First-principles data

Compound & Symmetry & System & Method & Remark & Result \\
\hline
fluorinated m-HfO2(001) (7.6 bridging F nm⁻²) & - & recoil ejection of Hf from the surface, kick 25° from the outward normal at a random open azimuth to the Hf atom, which has 4 Hf-O and 2 Hf-F bonds to the surface and lies 1.13 Å below the highest atom, 1.06 nm² cell at 0 K, one trajectory after a recoil of 30.67 eV, the departing fragment being the kicked atoms with any ligands that hung on them, less any that have broken away & r2SCAN molecular dynamics & may be off, as the trajectory didn't conserve energy well & magnetic moment within the departing fragment's atomic spheres (at 288.87 fs) 0.00 μB; magnetic moment within the departing fragment's atomic spheres (at 322.61 fs) 0.00 μB; magnetic moment within the departing fragment's atomic spheres (at 375.05 fs) 0.00 μB \\
homogeneous gas-phase protolytic reaction between In(CH3)2(OH) and H2O producing In(CH3)(OH)2 and CH4 & - & - & transition-state theory with Eckart tunneling on r2SCAN-D4//ωB97X-D3(BJ) & the same calculation in ωB97M-V missed its lab check on rates & log10 of the rate constant in cm³ molecule⁻¹ s⁻¹ (100 °C, high-pressure limit) -19.1; log10 of the rate constant in cm³ molecule⁻¹ s⁻¹ (200 °C, high-pressure limit) -18.0; log10 of the rate constant in cm³ molecule⁻¹ s⁻¹ (300 °C, high-pressure limit) -17.2; log10 of the rate constant in cm³ molecule⁻¹ s⁻¹ (400 °C, high-pressure limit) -16.6 \\
α-cristobalite SiO2(101) surface with 4.9 single silanol groups per nm² & - & N atom (in CH6AlN2; bonded to 2 H and N, and to Si of the surface) of the adsorbed product of the step O-AlMe2* + N2H4 → O-AlMe(NHNH2)* + CH4 (earlier: AlMe3 monomer binds at O-H and loses Me as CH4), θ = 0.61 nm⁻² & r2SCAN ΔSCF on r2SCAN+rVV10 geometries & its lab check passed, but had no case like this; the product may have lower forms & core-level N 1s binding energy (from the vacuum level of the adsorbate-free surface, calibrated to one measured line) 407.13 eV \\
F-substituted O dangling bond (one Hf back bond) near the amorphous HfO2/monolayer MoS2 interface & - & within non-crystalline HfO2, 2.0 Å from interface no. 1 & r2SCAN+rVV10 & one site in one model; not checked against measurements & passivation reaction energy (negative if exothermic) exchanging atoms with F2 molecules and O2 molecules (Fermi level at mid-gap of monolayer MoS2) -3.23 eV \\
aqueous cleavage of the Si-Sb bond of SiH2(OH)-SbH2 (a cluster model of antimony-doped silicon) by water (helped by H3PO4) & - & 3 more waters included explicitly, 1 mol dm⁻³ etchant, proceeds directly with no adduct & ωB97M-V/SMD//B3LYP-D4 & this method missed its lab check; the change with temperature is unreliable & Gibbs energy barrier at 80 °C (largest rise from the reactants or any minimum reached first) 87.1 kJ/mol; log10 of the Eyring rate per bond in s⁻¹ (80 °C, 1 mol/L of etchant) 0.0; Gibbs energy barrier at 160 °C (largest rise from the reactants or any minimum reached first) 103.5 kJ/mol; log10 of the Eyring rate per bond in s⁻¹ (160 °C, 1 mol/L of etchant) 0.5 \\
MoC & P-6m2, no. 187 & vacancy-assisted Be migration, substitutional on the C site, paired with V_C & optB86b-vdW on r2SCAN geometries & not checked against measurements & solute-vacancy binding energy (positive if they attract) 0.33 eV \\
polar Pca2₁ HfO2 containing Al on 12.5% of cation sites together with compensating O-site vacancies on 3.12% of O sites & - & (001) thin film, -2% epitaxial strain, one Hf28Al4O62 SQS supercell, lowest unconstrained path found for ferroelectric switching of 32 f.u. & r2SCAN+rVV10 & a more distorted form of the stress-free polar phase is lower & volume per cation site (at the transition state) 31.93 Å³; theoretical band gap (at the transition state) 4.46 eV \\
clean aluminum (111) surface & - & ordered monolayer of the phosphonic acid C12H11O3P (R-PO(OH)2 → RPO3H* + ½ H2, R = biphenyl-4-yl), 3.63 molecules/nm², 1 per cell & rev-vdW-DF2 & this kind of calculation missed its lab check; such tilts were far too large & tilt of the tails from the surface normal 34 degrees \\
Si(100)-(2×1) with two F atoms per dimer, one at each end & - & C atom (bonded to 3 H and N; C-N 1.45 Å; one of 3 alike) of intact adsorbed HfCp(NMe2)3, θ = 0.85 nm⁻² & r2SCAN ΔSCF on r2SCAN+rVV10 geometries & its lab check passed, but had no case like this; partly dissociated, with a bond stretched by over 18%; at best metastable, as a reacted form is lower & core-level C 1s binding energy (from the vacuum level of the adsorbate-free surface, calibrated to one measured line) 291.54 eV \\
initially bare tetragonal SrTiO3(001), TiO2-ended, after adsorbing 5.0 HCl per nm² & - & 1.21 nm² cell & r2SCAN+rVV10 & a rebuilt layer, which a real surface needn't reach & mean Bader charge before the modification (surface Ti bonded to 1 Cl of the added atoms) 2.29 e; mean Bader charge after the modification (surface Ti bonded to 1 Cl of the added atoms) 2.29 e; mean length of the intact back bonds to O before the modification (surface Ti bonded to 1 Cl of the added atoms) 1.923 Å; mean length of the intact back bonds to O after the modification (surface Ti bonded to 1 Cl of the added atoms) 1.944 Å \\
amorphous In-Ga oxide (In:Ga = 1:2) & - & O atom (bonded to 1 In and 2 Ga; 3.64 Å from the defect) at interstitial H (charge -1; as a hydroxyl; nearest metals Ga at 2.4 Å, Ga at 2.5 Å, Ga at 2.5 Å, In at 2.9 Å and Ga at 3.2 Å) & HSE06 on r2SCAN geometries & such values missed their lab check; a learned potential made the glass; metals trap two of the electrons, and in HSE06 such forms are almost never as stable as charge +1 & quadrupole coupling C_Q of ¹⁷O 5.81 MHz \\
β-Ga2O3 & C2/m & Be on Ga's site next to Si on Ga's site, charge 0, at a 4-fold site of Ga, C1 symmetry, local vibrational mode: the 3rd highest of 4 & r2SCAN meta-GGA & may lie within the host's longitudinal optical band & share of the mode's kinetic energy (on the defect's Si) 0.31; share of the mode's kinetic energy (on an O 1.67 Å from the defect's Si, the higher in share of 2 such) 0.31; share of the mode's kinetic energy (on an O 1.67 Å from the defect's Si, the lower in share of 2 such) 0.11; share of the mode's kinetic energy (on an O 1.65 Å from the defect's Si) 0.03 \\
ZnO & - & substitutional Ru impurity at the Zn site & r2SCAN meta-GGA & the spin is unsure & unpaired electrons (charge +3) 1; unpaired electrons (charge +2) 0.0 \\
α-Al2O3 & R-3c, no. 167 & vacant Al site next to a substitutional Zn impurity at the Al site, charge -2, spin 1, about C1 symmetry, nucleus: Al with 6 O at 1.80 to 2.06 Å, 1.87 Å from the atom with the most spin & HSE06 hybrid DFT & the isotropic part lacks core polarization & isotropic ²⁷Al hyperfine coupling a -9.58 MHz; axial ²⁷Al hyperfine coupling b (A∥ = a + 2b) 0.58 MHz \\
AlMe2Cl adsorbed on fluorinated rutile SnO2(110), with 4.7 terminal F and 4.7 bridging F per nm² & - & coverage 0.78 per nm², reacted: its Al on 2 F, rearranged, and in the adsorbate 1 Al-C bond opened and 1 C-C bond formed & rev-vdW-DF2//r2SCAN+rVV10 & not checked against measurements; electrons probably enter the slab's conduction band, so it's sensitive to the cell and method; depends on the slab's thickness & reactive adsorption energy (against half a free [AlMe2Cl]2 molecule) -3.20 eV \\
N_O point defect close to the interface of amorphous Al2O3 on amorphous InGaZnO4 & - & at a depth of 2.7 Å in amorphous InGaZnO4 from interface 2, with 1 Ga, 2 In and 1 Zn nearest neighbors & HSE06 hybrid DFT & one site in one model & net spin moment (charge state +3) 2 μB; length of the N atom's shortest bond, to O (charge state +3) 1.214 Å; intrinsic atomic orbital (IAO) charge of the N atom (charge state +3) -0.15 e; largest Hirshfeld spin of one atom, on N (charge state +3) 0.88 μB \\
bare NiAl(110) & - & W atom (bonded to O and 4 Cl, and to Ni of the surface) of intact adsorbed WOCl4, coverage 1.08 per nm² & r2SCAN ΔSCF on r2SCAN+rVV10 geometries & not checked against measurements; partly dissociated, with a bond stretched by over 18%; less sure for a transition metal in a compound & core-level W 4f7/2 binding-energy shift (relative to W bonded to O and 4 Cl in gaseous WOCl4, after adding the adsorbate-free surface's work function) -5.19 eV; initial-state part of the W 4f7/2 shift (relative to W bonded to O and 4 Cl in gaseous WOCl4, after adding the adsorbate-free surface's work function) -1.74 eV; final-state (screening) part of the W 4f7/2 shift (relative to W bonded to O and 4 Cl in gaseous WOCl4, after adding the adsorbate-free surface's work function) -3.45 eV \\
Zn4SeS3 & P-43m, no. 215 & substitutional Si impurity at the S site, chemically ordered alloy & HSE06 hybrid DFT & a further charge may be stable & highest stable charge 4 e; lowest stable charge -2 e \\
GaAs & - & interstitial S diffusion, path: the lowest for long-range travel, charge 0 & DFT (PBEsol) & the same calculation in r2SCAN missed its lab check & lowest principal value of the saddle's elastic dipole less the ground state's orientation average (positive if it expands the crystal) -4.5 eV; middle principal value of the saddle's elastic dipole less the ground state's orientation average (positive if it expands the crystal) 3.9 eV; highest principal value of the saddle's elastic dipole less the ground state's orientation average (positive if it expands the crystal) 5.3 eV \\
pristine Mo(110) & - & band of the umbrella of CH3 bonded to N (2 modes per cell) at the reacting site before the step NMe2* → NMe* + CH3* (earlier: NMe2 is adsorbed alone), lateral cell size 1.1 nm² & rev-vdW-DF2 & not checked against measurements & infrared intensity (per cell, field normal to the surface) 1.0 km/mol \\
Hf diffusion along the coincidence interface of Cu(111) with bcc Ta(110) & - & CSL-type match of 14:10 surface cells, in-plane rotation 10.2°, Ta strain 3.1% and -2.7% & RPBE & the same calculation in r2SCAN missed its lab check; an idealized interface & energy of the substitutional Hf above the most stable state of Hf there 0.00 eV; energy of the pair of substitutional Hf and a vacancy on Cu sites above the most stable state of Hf there 0.13 eV \\
gaseous Sc((CH3)3CNH)Br2 & - & - & ωB97X-D3(BJ) & - & dipole moment 5.25 D \\
an O vacancy holding one H in amorphous In-W-Zn oxide (In:W:Zn = 3:1:2) & - & charge 0, with H bonded to Zn at 1.67 Å, Zn at 1.76 Å, and 2.68 Å from the nearest O & r2SCAN meta-GGA & a learned potential made the glass & Bader charge of H -0.45 e \\
Mo(110)/w-Al0.67Sc0.33N(0001)/Mo(110) capacitor in short circuit & - & 8 cation planes thick, ordered alloy with zigzag chains of the rarer cation, bcc Mo strained to fit the film, single domain, with Si in place of all the outermost cations at its top interface, polarized toward the top interface, planes counted from the interface that the polarization points away from & r2SCAN+rVV10 & not checked against measurements & mean cation Bader charge in cation plane 1 2.18 e; mean cation Bader charge in cation plane 2 2.23 e; mean cation Bader charge in cation plane 3 2.23 e; mean cation Bader charge in cation plane 4 2.23 e; mean cation Bader charge in cation plane 5 2.22 e; mean cation Bader charge in cation plane 6 2.23 e \\